Computed values

an extra F atom in amorphous Ru70Ta30, mean over cells, no tunneling
functional: PBEsol + harmonic transition-state theory on rescaled r2SCAN geometries and vibrations
remark: not checked against measurements; the glass itself settled at a site, which makes this unsure; a most stable site has a host atom moved to another place, and a lower one may have been missed; an unconverged hop may be higher; for H in metallic glasses such barriers are mostly above the measured ones; a learned potential made the glass; may be off by several orders of magnitude
common logarithm of the diffusion coefficient D (m² s⁻¹) at 25 °C: -40.4
common logarithm of the diffusion coefficient D (m² s⁻¹) at 100 °C: -33.6
common logarithm of the diffusion coefficient D (m² s⁻¹) at 400 °C: -21.7

additional Cl atom in a-TiN, average over structural realizations, tunnelling omitted
functional: PBEsol + harmonic transition-state theory on rescaled r2SCAN geometries and vibrations
remark: not checked against measurements; the glass itself settled at a site, which makes this unsure; a most stable site has a host atom moved to another place, and a lower one may have been missed; one hop may have a higher saddle; an unconverged hop may be higher; mostly host atoms move at a saddle, so the prefactor is poor; a site's energy may be too low, if the glass itself settled; the chain of hops may not join up in DFT; for H in metallic glasses such barriers are mostly above the measured ones; a learned potential made the glass; may be off by several orders of magnitude
common logarithm of the diffusion coefficient D (m² s⁻¹) at 25 °C: -75.6
common logarithm of the diffusion coefficient D (m² s⁻¹) at 100 °C: -61.8
common logarithm of the diffusion coefficient D (m² s⁻¹) at 400 °C: -37.4

an extra O atom in amorphous Ir45Ta55, mean over cells, no tunneling
functional: r2SCAN + harmonic transition-state theory
remark: not checked against measurements; the glass itself settled at a site, which makes this unsure; a most stable site has a host atom moved to another place, and a lower one may have been missed; a site's energy may be too low, if the glass itself settled; for H in metallic glasses such barriers are mostly above the measured ones; a learned potential made the glass; may be off by several orders of magnitude
common logarithm of the diffusion coefficient D (m² s⁻¹) at 25 °C: -45.2
common logarithm of the diffusion coefficient D (m² s⁻¹) at 100 °C: -37.5
common logarithm of the diffusion coefficient D (m² s⁻¹) at 400 °C: -23.7

hexagonal Ta5N6 (space group P63/mcm), fluorine interstitial migration, direction of minimum diffusivity, lying in the (001) plane
functional: r2SCAN+rVV10 + harmonic transition-state theory on rescaled r2SCAN geometries and vibrations
remark: not checked against measurements; the real crystal is probably full of vacancies, unlike this ideal one; one saddle of the network is mostly a move of host atoms, with an assumed prefactor; most of the impurity would be trapped at vacancies, so a measured diffusivity would be lower
log₁₀[D(100 °C)/(m² s⁻¹)]: -55.2
log₁₀[D(400 °C)/(m² s⁻¹)]: -33.7
log₁₀[D(800 °C)/(m² s⁻¹)]: -23.7
diffusion activation energy Q (from the slope of the Arrhenius plot at 400 °C): 3.58 eV
log₁₀ of the diffusivity prefactor in m²/s at 400 °C: -6.8

additional Br atom in a-TaN, average over structural realizations, tunnelling omitted
functional: r2SCAN + harmonic transition-state theory
remark: not checked against measurements; a saddle's energy may be too low, if the glass itself settled; a site's energy may be too low, if the glass itself settled; a most stable site has a host atom moved to another place, and a lower one may have been missed; mostly host atoms move at a saddle, so the prefactor is poor; a cell of the glass isn't fully settled; the settled glass's own saddles weren't calculated, which makes the barrier unsure; for H in metallic glasses such barriers are mostly above the measured ones; a learned potential made the glass; may be off by several orders of magnitude
common logarithm of the diffusion coefficient D (m² s⁻¹) at 25 °C: -96.4
common logarithm of the diffusion coefficient D (m² s⁻¹) at 100 °C: -78.5
common logarithm of the diffusion coefficient D (m² s⁻¹) at 400 °C: -46.8

hexagonal Os (space group P63/mmc), carbon interstitial migration, direction of minimum diffusivity, lying in the (001) plane
functional: PBEsol + harmonic transition-state theory on rescaled r2SCAN geometries and vibrations
remark: the same calculation in r2SCAN missed its lab check on diffusivities
log₁₀[D(100 °C)/(m² s⁻¹)]: -30.0
log₁₀[D(400 °C)/(m² s⁻¹)]: -19.3
log₁₀[D(800 °C)/(m² s⁻¹)]: -14.4
diffusion activation energy Q (from the slope of the Arrhenius plot at 400 °C): 1.77 eV
log₁₀ of the diffusivity prefactor in m²/s at 400 °C: -6.1

tetragonal RuO2 (space group P42/mnm), chlorine interstitial migration, parallel to [001], the direction of highest diffusivity, at equilibrium Cl replaces one O and pushes it off its site
functional: r2SCAN+rVV10 + harmonic transition-state theory on rescaled r2SCAN geometries and vibrations
remark: not checked against measurements; run without spin, though r2SCAN would give the crystal moments; one saddle of the network is mostly a move of host atoms, with an assumed prefactor; an unconverged hop may be higher; most of the impurity would be trapped at vacancies, so a measured diffusivity would be lower; reaching this path from the most stable site may cost more
log₁₀[D(100 °C)/(m² s⁻¹)]: -18.6
log₁₀[D(400 °C)/(m² s⁻¹)]: -13.4
log₁₀[D(800 °C)/(m² s⁻¹)]: -11.0
diffusion activation energy Q (from the slope of the Arrhenius plot at 400 °C): 0.86 eV
log₁₀ of the diffusivity prefactor in m²/s at 400 °C: -7.0

orthorhombic Ni2Si (space group Pnma), sulfur interstitial migration, transport along [001], the axis of lowest mobility
functional: r2SCAN + harmonic transition-state theory
remark: not checked against measurements; the small cell strains the interstitial, raising its energy; the small cell strains the saddle, raising its energy; an unconverged hop may be higher; most of the impurity would be trapped at vacancies, so a measured diffusivity would be lower
log₁₀[D(100 °C)/(m² s⁻¹)]: -14.3
log₁₀[D(400 °C)/(m² s⁻¹)]: -11.0
log₁₀[D(800 °C)/(m² s⁻¹)]: -9.6
diffusion activation energy Q (from the slope of the Arrhenius plot at 400 °C): 0.52 eV
log₁₀ of the diffusivity prefactor in m²/s at 400 °C: -7.1

tetragonal WSi2 (space group I4/mmm), helium interstitial migration, transport along [001], the axis of lowest mobility
functional: RPBE + harmonic transition-state theory on rescaled r2SCAN geometries and vibrations
remark: not checked against measurements; most of the impurity would be trapped at vacancies, so a measured diffusivity would be lower
log₁₀[D(100 °C)/(m² s⁻¹)]: -24.1
log₁₀[D(400 °C)/(m² s⁻¹)]: -15.7
log₁₀[D(800 °C)/(m² s⁻¹)]: -11.8
diffusion activation energy Q (from the slope of the Arrhenius plot at 400 °C): 1.40 eV
log₁₀ of the diffusivity prefactor in m²/s at 400 °C: -5.3

hexagonal AlTi2C (space group P63/mmc), helium interstitial migration, fast-diffusion direction, parallel to the (001) plane
functional: RPBE + harmonic transition-state theory on rescaled r2SCAN geometries and vibrations
remark: not checked against measurements
log₁₀[D(100 °C)/(m² s⁻¹)]: -12.2
log₁₀[D(400 °C)/(m² s⁻¹)]: -9.7
log₁₀[D(800 °C)/(m² s⁻¹)]: -8.6
diffusion activation energy Q (from the slope of the Arrhenius plot at 400 °C): 0.42 eV
log₁₀ of the diffusivity prefactor in m²/s at 400 °C: -6.6

orthorhombic TiSi2 (space group Cmcm), helium interstitial migration, along [001], the fastest diffusion direction
functional: RPBE + harmonic transition-state theory on rescaled r2SCAN geometries and vibrations
remark: not checked against measurements; the barrier within one plane is at rougher settings; most of the impurity would be trapped at vacancies, so a measured diffusivity would be lower; reaching this path from the most stable site may cost more
log₁₀[D(100 °C)/(m² s⁻¹)]: -17.2
log₁₀[D(400 °C)/(m² s⁻¹)]: -12.3
log₁₀[D(800 °C)/(m² s⁻¹)]: -10.0
diffusion activation energy Q (from the slope of the Arrhenius plot at 400 °C): 0.83 eV
log₁₀ of the diffusivity prefactor in m²/s at 400 °C: -6.1

hexagonal WC (space group P-6m2), argon interstitial migration, Ar displacing C from its lattice site at rest, fast-direction diffusivity, near-isotropic
functional: r2SCAN + harmonic transition-state theory
remark: not checked against measurements; the small cell strains the interstitial, raising its energy; the small cell strains the saddle, raising its energy; most of the impurity would be trapped at vacancies, so a measured diffusivity would be lower
log₁₀[D(100 °C)/(m² s⁻¹)]: -46.9
log₁₀[D(400 °C)/(m² s⁻¹)]: -29.1
log₁₀[D(800 °C)/(m² s⁻¹)]: -20.8
diffusion activation energy Q (from the slope of the Arrhenius plot at 400 °C): 2.96 eV
log₁₀ of the diffusivity prefactor in m²/s at 400 °C: -6.9

hexagonal Ti (space group P63/mmc), nitrogen interstitial migration, fast-diffusion direction, parallel to the (001) plane
functional: r2SCAN+rVV10 + harmonic transition-state theory on rescaled r2SCAN geometries and vibrations
remark: the same calculation in r2SCAN missed its lab check on diffusivities
log₁₀[D(100 °C)/(m² s⁻¹)]: -39.5
log₁₀[D(400 °C)/(m² s⁻¹)]: -24.4
log₁₀[D(800 °C)/(m² s⁻¹)]: -17.3
diffusion activation energy Q (from the slope of the Arrhenius plot at 400 °C): 2.51 eV
log₁₀ of the diffusivity prefactor in m²/s at 400 °C: -5.6